First-principles data

With PBE0-D3(BJ), we obtain for the gas-phase reaction CdBr → Cd + Br a reactant Cd-Br distance to the leaving group of 2.491 Å, a sum of Wiberg-Mayer bond orders to the leaving ligand of 0.54, a relaxed force constant of the cleaved bond, before cleavage of 132 N/m, a QTAIM charge of the leaving ligand in the reactant of -0.52 e and a De to unrelaxed fragments of 171 kJ/mol.